Calculated properties

When Cu4ScP2(211) surface in P4_2/mnm, #136 is calculated with RPBE, the adsorption energy of H by RPBE is -0.40 eV. We ran RPBE on ZnIr3Sc4 in I4/mmm, #139 and found that its adsorption energy of H by RPBE is -0.79 eV, its adsorption energy of S by RPBE is -2.17 eV and its adsorption energy of H less that of S by RPBE is 1.39 eV.